| formula | space group | functional | result |
|---|---|---|---|
| NbIrCu4 | No. 216 | MS1 | density of states within about 0.2 eV of the Fermi level 0.213 states/eV per atom |
| Ta3Ni | No. 223 | HSE06 | density of states within about 0.2 eV of the Fermi level 0.677 states/eV per atom; shear modulus (Hill average) 102.6 GPa; Young's modulus (Hill average) 265.6 GPa; elastic constant C11 432.3 GPa; elastic constant C12 106.8 GPa; elastic constant C44 74.68 GPa |